Simulation summary

Q: What does r²SCAN on HSE06 geometries give for the Mn_Ga–As_N pair in GaN (charge +2, spin 1, about C3v symmetry, nucleus: As with 1 Mn at 2.23 Å and 3 Ga at 2.32 Å, part of the defect, 2.23 Å from the atom with the most spin)?
A: The quadrupole coupling constant e²qQ/h of ⁷⁵As is 128 MHz and the net spin within the atom's Voronoi cell is -0.076 electrons.

Task: estimate the PBEsol on HSE06 geometries result for the Ga_As–B_Ga pair in GaAs (charge -1, spin 1/2, about Cs symmetry, nucleus: As with 4 Ga at 2.45 to 2.51 Å, 3.95 Å from the atom with the most spin, mean of 2 alike).
Answer: quadrupole coupling constant e²qQ/h of ⁷⁵As 22.2 MHz and net spin within the atom's Voronoi cell 0.072 electrons

Task: estimate the r²SCAN on HSE06 geometries result for the As_O defect in bixbyite In2O3 (charge +2, spin 1/2, about C1 symmetry, nucleus: As with 1 O at 1.79 Å and 3 In at 2.43 to 2.76 Å, part of the defect and with the most spin) (remark: this charge is never the stable one).
Answer: quadrupole coupling constant e²qQ/h of ⁷⁵As -295 MHz and net spin within the atom's Voronoi cell 0.563 electrons

Task: estimate the PBEsol on HSE06 geometries result for the Mg_C–As_C pair in cubic diamond (C) (charge 0, spin 1/2, about C3v symmetry, nucleus: As with 3 C at 1.83 to 1.84 Å and 1 Mg at 2.19 Å, part of the defect and with the most spin).
Answer: quadrupole coupling constant e²qQ/h of ⁷⁵As -85.7 MHz and net spin within the atom's Voronoi cell 0.227 electrons